Computed values

## gas-phase ion-pair formation e⁻ + GeMeBr2 → GeMeBr⁺ + Br⁻ + e⁻
CCSD(T)//ωB97X-D3(BJ) results
remark: not checked against measurements
thermochemical onset at 0 K: 7.45 eV

## gas-phase ion-pair formation e⁻ + GeMe3(SMe) → GeMe3⁺ + SMe⁻ + e⁻
r²SCAN-D4//ωB97X-D3(BJ) results
remark: not checked against measurements
thermochemical onset at 0 K: 7.90 eV

## gas-phase dipolar dissociation e⁻ + NiCl2(AsH3) → NiCl2⁻ + AsH3⁺ + e⁻
PBE0-D3(BJ)//ωB97X-D3(BJ) results
remark: not checked against measurements
thermochemical onset at 0 K: 7.56 eV

## the gas-phase dissociative electron attachment e⁻ + PhOMe → C7H7O (SMILES [CH2]Oc1ccccc1) + H⁻, parent molecule: anisole
ωB97M-V//ωB97X-D3(BJ) results
remark: not checked against measurements
thermochemical onset at 0 K: 3.36 eV

## gas-phase dissociative electron attachment e⁻ + Ti(OMe)4(OH2) → Ti(OMe)4⁻ + H2O
r²SCAN-D4//ωB97X-D3(BJ) results
remark: not checked against measurements
thermochemical onset at 0 K: 0.31 eV

## gas-phase dissociative ionization e⁻ + BBr3(NCMe) → BBr3 + MeCN⁺ + 2 e⁻, NCMe: acetonitrile
B2GP-PLYP-D3(BJ)//ωB97X-D3(BJ) results
remark: not checked against measurements
thermochemical onset at 0 K: 12.54 eV

## gas-phase dissociative electron attachment e⁻ + Te(NH2)(NEtMe) → Te(NEtMe)⁻ + NH2
ωB97M-V//ωB97X-D3(BJ) results
remark: not checked against measurements
thermochemical onset at 0 K: 0.57 eV

## gas-phase dissociative ionization e⁻ + SiH(OEt)3 → SiH(OEt)2⁺ + OEt + 2 e⁻
B2GP-PLYP-D3(BJ)//ωB97X-D3(BJ) results
remark: not checked against measurements; a structure keeps a stray imaginary mode
thermochemical onset at 0 K: 11.28 eV

## the gas-phase ion-pair formation e⁻ + ZrCpH2 → ZrCpH⁺ + H⁻ + e⁻
r²SCAN-D4//ωB97X-D3(BJ) results
remark: not checked against measurements
thermochemical onset at 0 K: 8.20 eV

## gas-phase dissociative ionization e⁻ + MgCl(SMe) → Mg(SMe) + Cl⁺ + 2 e⁻
PBE0-D3(BJ)//ωB97X-D3(BJ) results
remark: not checked against measurements
thermochemical onset at 0 K: 17.60 eV

## the gas-phase dissociative ionization e⁻ + PtCl(CO) → PtCl⁺ + CO + 2 e⁻
CCSD(T)//ωB97X-D3(BJ) results
remark: not checked against measurements
thermochemical onset at 0 K: 12.13 eV

## CCl(g) + e⁻ → C(g) + Cl⁻(g)
r²SCAN-D4//ωB97X-D3(BJ) results
remark: not checked against measurements
thermochemical onset at 0 K: 0.73 eV

## gas-phase dissociative ionization e⁻ + CF3CF=CH2 → CF3 + CH2=CF⁺ + 2 e⁻, parent molecule: 2,3,3,3-tetrafluoropropene
r²SCAN-D4//ωB97X-D3(BJ) results
thermochemical onset at 0 K: 13.09 eV

## gas-phase dissociative electron attachment e⁻ + HfCl3(SMe) → HfCl3 + SMe⁻
r²SCAN-D4//ωB97X-D3(BJ) results
remark: not checked against measurements
thermochemical onset at 0 K: 2.11 eV

## dissociation of an isolated TiF4(AsH3) molecule into TiF3(AsH3) and F⁻ upon capture of a free electron
B2GP-PLYP-D3(BJ)//ωB97X-D3(BJ) results
remark: not checked against measurements
thermochemical onset at 0 K: 2.17 eV

## O-loss channel forming As(OH)⁻ in DEA to gaseous AsO(OH)
CCSD(T)//ωB97X-D3(BJ) results
remark: not checked against measurements
thermochemical onset at 0 K: 4.86 eV

## gas-phase dissociative electron attachment e⁻ + CH3CO → CH2=C=O + H⁻, parent molecule: acetyl radical
r²SCAN-D4//ωB97X-D3(BJ) results
remark: not checked against measurements
thermochemical onset at 0 K: 1.11 eV

## reaction BOI(g) + e⁻ → BO⁺(g) + I(g) + 2e⁻
ωB97M-V//ωB97X-D3(BJ) results
remark: not checked against measurements
thermochemical onset at 0 K: 16.60 eV

## the gas-phase dissociative electron attachment e⁻ + GeCl3 → GeCl2 + Cl⁻
r²SCAN-D4//ωB97X-D3(BJ) results
remark: not checked against measurements
thermochemical onset at 0 K: -1.45 eV

## the gas-phase dissociative ionization e⁻ + AlMe(O2CH) → Al(O2CH) + CH3⁺ + 2 e⁻
PBE0-D3(BJ)//ωB97X-D3(BJ) results
remark: not checked against measurements
thermochemical onset at 0 K: 11.94 eV

## electron-induced cleavage of a free ScCl3(NH3) molecule into neutral ScCl3, the NH3⁺ fragment ion and 2 outgoing electrons
B2GP-PLYP-D3(BJ)//ωB97X-D3(BJ) results
remark: not checked against measurements
thermochemical onset at 0 K: 11.67 eV

## gas-phase ion-pair formation e⁻ + SnCl(OMe) → SnCl⁺ + OCH3⁻ + e⁻
B2GP-PLYP-D3(BJ)//ωB97X-D3(BJ) results
remark: not checked against measurements
thermochemical onset at 0 K: 9.13 eV

## the gas-phase dissociative electron attachment e⁻ + NiO2 → NiO⁻ + O
PBE0-D3(BJ)//ωB97X-D3(BJ) results
remark: not checked against measurements; a ground state's spin is unsure
thermochemical onset at 0 K: 1.61 eV

## electron-impact production of Br⁺ from gaseous WBr with neutral W and 2 free electrons in the final state
PBE0-D3(BJ)//ωB97X-D3(BJ) results
remark: not checked against measurements; includes a large, rough spin-orbit shift; a ground state's spin is unsure
thermochemical onset at 0 K: 15.33 eV

## gas-phase dissociative ionization e⁻ + Mo(O)MeCl → MoOCl + CH3⁺ + 2 e⁻
PBE0-D3(BJ)//ωB97X-D3(BJ) results
remark: not checked against measurements
thermochemical onset at 0 K: 12.76 eV

## YCl(SH) + Cl⁺ + 2e⁻ channel in the electron ionization of gas-phase YCl2(SH)
PBE0-D3(BJ)//ωB97X-D3(BJ) results
remark: not checked against measurements
thermochemical onset at 0 K: 18.27 eV

## gas-phase dissociative electron attachment e⁻ + BH2(NHMe) → BH2 + NHMe⁻
ωB97M-V//ωB97X-D3(BJ) results
remark: not checked against measurements
thermochemical onset at 0 K: 5.52 eV

## gas-phase DEA channel Ta(SiCl3)Cl4 + e⁻ → TaCl4 + SiCl3⁻
ωB97M-V//ωB97X-D3(BJ) results
remark: not checked against measurements
thermochemical onset at 0 K: -1.10 eV

## the gas-phase dissociative ionization e⁻ + GeH2(NH2) → GeH2⁺ (as loosely held pieces) + NH2 + 2 e⁻
B2GP-PLYP-D3(BJ)//ωB97X-D3(BJ) results
remark: not checked against measurements
thermochemical onset at 0 K: 11.32 eV

## the gas-phase dissociative electron attachment e⁻ + HfCpMe2 → HfMe2⁻ + Cp
PBE0-D3(BJ)//ωB97X-D3(BJ) results
remark: not checked against measurements
thermochemical onset at 0 K: 4.04 eV

## the gas-phase dissociative electron attachment e⁻ + WBr3 → WBr2⁻ + Br
CCSD(T)//ωB97X-D3(BJ) results
remark: not checked against measurements; a ground state's spin is unsure
thermochemical onset at 0 K: 1.64 eV

## the gas-phase dissociative ionization e⁻ + GaH(OH2) → Ga(OH2)⁺ + H + 2 e⁻
ωB97M-V//ωB97X-D3(BJ) results
remark: not checked against measurements
thermochemical onset at 0 K: 7.94 eV